Calculated properties

| formula | symmetry | system | method | remark | result | lab value |
|---|---|---|---|---|---|---|
| C42H24N16S2 | P-1 | - | rVV10 | - | minimum optical phonon frequency ω_min at the Γ point (imaginary modes negative) 37.76 1/cm | - |
| ErCoC | P4_2/mmc | +1.6% strain along the [100] axis, no transverse cell relaxation | HSE06 hybrid DFT | - | calculated Eg 0.00 eV | - |
| AgIn5 | I4/mcm | - | HSE06 hybrid DFT | - | V/N 25.2 Å³ per atom | - |
| A15 Nb3Te | - | - | MS-B86bl | - | density of states within about 0.2 eV of the Fermi energy 0.506 states/eV per atom | - |
| CuAl2S3I | Cm | +4.5% uniaxial strain along [100], other dimensions held | HSE06 hybrid DFT | - | calculated Eg 2.64 eV | - |
| WNi3 | P2_1/m | - | MACE-MPA-0 (machine-learned potential) | - | minimum optical phonon frequency ω_min at the Γ point (imaginary modes negative) 84.22 1/cm | - |
| CoAuInSb | P2/m | - | DFT-LDA | - | calculated Eg 0.00 eV | - |
| TaTi3P2 | I4mm | - | MS-PBEl | doubtful: the average over energy may be far from the value at the Fermi level itself, and can even change the other way | density of states within about 0.2 eV of the Fermi energy 0.538 states/eV per atom | - |
| ScAl2Ga2N5 | Imm2 | - | mTASK | - | hole effective mass (harmonic mean over directions) 0.817 m₀ | - |
| InAl4BAs6 | Cm | - | HSE06 hybrid DFT | - | strong-absorption onset (α = 10 μm⁻¹) 2.862 eV; R(589 nm) 28.54 %; optical constant n at 589 nm 3.292; extinction coefficient at 589 nm 0.083; optical constant n at 193 nm 1.766; extinction coefficient at 193 nm 3.006 | - |
| Ga4N2AsSb | Pmm2 | - | M06-SX | - | calculated Eg 0.00 eV | - |
| ZrTaV6 | Amm2 | - | HSEsol | - | density of states within about 0.2 eV of the Fermi energy 0.833 states/eV per atom | - |
| Zr2CoNi | Amm2 | -1% uniaxial strain along [001] | DFT (PBEsol) | - | V/N 15.9 Å³ per atom | - |
| Pb2GeSiP4 | I-4 | - | r2SCAN meta-GGA | - | E_f 0.00 eV/atom | - |
| Nb2Rh2GaBi | I-42d | - | HSE06 hybrid DFT | - | bulk modulus 170 GPa | - |
| GeSe2 (germanium diselenide) | P-3m1 | - | r²SCAN+rVV10 | - | calculated Eg 0.00 eV | GeSe2 (amorphous, glass): optical gap = 2.24 eV (approximate) |